Simulation summary

When BaAl2ZrO6 (P4/mmm) is calculated with rigid-ion Morse (force field) (remark: without LO-TO splitting), the highest zone-center phonon is 883 cm-1. When MoPI (P-6m2) is calculated with PBE+D3(BJ), the density of states within about 0.2 eV of the Fermi level is 0.711 states/eV per atom.